DFT results

[HSE06//r2SCAN+rVV10] initially bare rutile SnO2(110), after adsorbing 14.0 H per nm², 1.29 nm² cell (remark: a rebuilt layer, which a real surface needn't reach; electrons probably enter the slab's conduction band, so it's sensitive to the cell and method; sensitive to the slab's thickness): highest occupied energy level in the top half of the slab with respect to vacuum = -4.86 eV, LUMO energy of the top half of the slab with respect to the vacuum level = -2.82 eV
[HSE06//r2SCAN+rVV10] initially adsorbate-free β-Si3N4(0001) surface in a rearranged configuration, at an adsorbed HF loading of 1.3/nm², A = 1.50 nm² per surface cell: highest occupied energy level in the top half of the slab with respect to vacuum = -6.66 eV, LUMO energy of the top half of the slab with respect to the vacuum level = -2.52 eV
[r2SCAN+rVV10] F/Si(111), coverage 15.6 F nm⁻², adsorbed on the clean 2×2 adatom/rest-atom reconstruction, A = 1.53 nm² per surface cell (remark: a rebuilt layer, which a real surface needn't reach; this method missed its lab check on level shifts): highest occupied energy level in the top half of the slab with respect to vacuum = -6.87 eV, LUMO energy of the top half of the slab with respect to the vacuum level = -5.30 eV
[HSE06//r2SCAN+rVV10] fluorinated α-Al2O3(0001), with 15.3 bridging F per nm², A = 1.37 nm² per surface cell: highest occupied energy level in the top half of the slab with respect to vacuum = -10.19 eV, LUMO energy of the top half of the slab with respect to the vacuum level = -1.50 eV
[r2SCAN+rVV10] Br-exchanged Ge(100)-(2×1):H (one H per dimer atom) with 3.1 H per nm² converted to Br, A = 1.28 nm² per surface cell (remark: this method missed its lab check on level shifts): highest occupied energy level in the top half of the slab with respect to vacuum = -5.83 eV, LUMO energy of the top half of the slab with respect to the vacuum level = -4.43 eV
[r2SCAN+rVV10] diamond(100)-(2×1):H (one H on each dimer atom) with 4.0 HCl/nm² adsorbed, A = 1.01 nm² per surface cell (remark: a rebuilt layer, which a real surface needn't reach; this method missed its lab check on level shifts): highest occupied energy level in the top half of the slab with respect to vacuum = -5.13 eV, LUMO energy of the top half of the slab with respect to the vacuum level = -1.26 eV
[r2SCAN+rVV10] initially clean monoclinic WO3(001) with 2.8 HCl per nm² adsorbed, A = 1.08 nm² per surface cell: highest occupied energy level in the top half of the slab with respect to vacuum = -7.96 eV, LUMO energy of the top half of the slab with respect to the vacuum level = -6.40 eV
[HSE06//r2SCAN+rVV10] α-quartz SiO2(0001) with 9.7 F per nm², after replacing 2.1 O per nm² by 2 F each, A = 1.44 nm² per surface cell: highest occupied energy level in the top half of the slab with respect to vacuum = -10.55 eV, LUMO energy of the top half of the slab with respect to the vacuum level = -1.88 eV
[r2SCAN+rVV10] GaN(10-10) with 2.0 × 10¹⁴ HF cm⁻² adsorbed, terminated by one F on each top Ga and one H on each top N, A = 0.99 nm² per surface cell: highest occupied energy level in the top half of the slab with respect to vacuum = -8.20 eV, LUMO energy of the top half of the slab with respect to the vacuum level = -5.26 eV
[r2SCAN+rVV10] H-terminated 4H-SiC(000-1) (one H per top C) with 12.2 H per nm² replaced by Br, A = 0.98 nm² per surface cell (remark: a rebuilt layer, which a real surface needn't reach; on the hexagonally stacked one of this polytype's two terraces; this method missed its lab check on level shifts): highest occupied energy level in the top half of the slab with respect to vacuum = -4.08 eV, LUMO energy of the top half of the slab with respect to the vacuum level = -3.51 eV